Simulation summary

harmonic transition-state theory on RPBE//rev-vdW-DF2 gives oxygen transfer to the surface (MoO₂* → MoO* + O*) on tetragonal MoSi₂(112) with Si termination and an initial O adatom density of 12.1 nm⁻² (1.24 nm² of surface per periodic cell) (remark: the surface itself rearranges; the layer rearranges into a higher form than its reference, and a lower one may exist; the layer has a lower arrangement that the search missed; may include a further rebuilding of the surface) a log10(kf/s⁻¹) at 200 °C of -0.4, a log10(kf/s⁻¹) at 300 °C of 1.9 and a log10(kf/s⁻¹) at 400 °C of 3.5.
harmonic transition-state theory on optB88-vdW//rev-vdW-DF2 predicts that the surface reaction TaCl₂(a) → TaCl(a) + Cl(a) on the N termination of ε-TaN(101̄1) (remark: the same calculation in rev-vdW-DF2 missed its lab check on barriers) has a log10(kf/s⁻¹) at 200 °C of 10.6, a log10(kf/s⁻¹) at 300 °C of 11.0, a log10(kf/s⁻¹) at 400 °C of 11.2 and a lg(k_rev/s⁻¹) at 300 °C, site-normalised, unit coverages of 7.9.
harmonic transition-state theory on r2SCAN+rVV10//rev-vdW-DF2 gives the reaction Ru(tmm)(CO)* → Ru(CO)* + tmm* on Ru(10-15) (tmm: trimethylenemethane) (remark: the same calculation in rev-vdW-DF2 missed its lab check on barriers) a log10(kf/s⁻¹) at 200 °C of 5.3, a log10(kf/s⁻¹) at 300 °C of 6.8, a log10(kf/s⁻¹) at 400 °C of 7.8 and a lg(k_rev/s⁻¹) at 300 °C, site-normalised, unit coverages of 6.6.
harmonic transition-state theory on optB88-vdW//rev-vdW-DF2 predicts that the reaction CHC* → CH* + C* on Co/Si-terminated CoSi(100) precovered with 12.8 Si per nm² (1.17 nm² cell) (remark: the same calculation in rev-vdW-DF2 missed its lab check on clean surfaces' barriers; the barrier may be too high, as the path starts above the reactants' lowest state) has a log10(kf/s⁻¹) at 200 °C of 0.1, a log10(kf/s⁻¹) at 300 °C of 2.5 and a log10(kf/s⁻¹) at 400 °C of 4.1.
harmonic transition-state theory on rev-vdW-DF2 gives the elementary step SiHCl₃* + * → SiHCl₂* + Cl* on TaSi₂(101̄2) with Si termination (remark: this method missed its lab check on barriers; a lower path, on which other bonds change too, may exist) a log10(kf/s⁻¹) at 200 °C of 7.3, a log10(kf/s⁻¹) at 300 °C of 8.1, a log10(kf/s⁻¹) at 400 °C of 8.7, a lg(k_rev/s⁻¹) at 300 °C, site-normalised, unit coverages of 0.2 and a log10 of the reaction probability per gas-surface collision at 300 °C of -4.7.
harmonic transition-state theory on r2SCAN+rVV10//rev-vdW-DF2 gives the decomposition of adsorbed Mo((CH₃)₃CN)2 to adsorbed Mo((CH₃)₃CN) and adsorbed (CH₃)₃CN on the (110) surface of molybdenum (remark: the same calculation in rev-vdW-DF2 missed its lab check on barriers; a ligand is bound by another atom than usual; the saddle is mainly another motion than the bond's breaking) a log10(kf/s⁻¹) at 200 °C of 7.7, a log10(kf/s⁻¹) at 300 °C of 8.7 and a log10(kf/s⁻¹) at 400 °C of 9.4.
harmonic transition-state theory on optB88-vdW//rev-vdW-DF2 predicts that dissociation of adsorbed CHC into adsorbed C2 and an adsorbed H atom on Al-terminated γ-TiAl(110) (remark: the same calculation in rev-vdW-DF2 missed its lab check on barriers) has a log10(kf/s⁻¹) at 200 °C of 1.3, a log10(kf/s⁻¹) at 300 °C of 3.5, a log10(kf/s⁻¹) at 400 °C of 5.0 and a lg(k_rev/s⁻¹) at 300 °C, site-normalised, unit coverages of 3.5.
harmonic transition-state theory on r2SCAN+rVV10//rev-vdW-DF2 gives the reaction SiH3SiH* → SiH3* + SiH* on Si-terminated NbSi2(10-12) (remark: the same calculation in rev-vdW-DF2 missed its lab check on barriers) a log10(kf/s⁻¹) at 200 °C of 5.1, a log10(kf/s⁻¹) at 300 °C of 6.4, a log10(kf/s⁻¹) at 400 °C of 7.3 and a lg(k_rev/s⁻¹) at 300 °C, site-normalised, unit coverages of 3.5.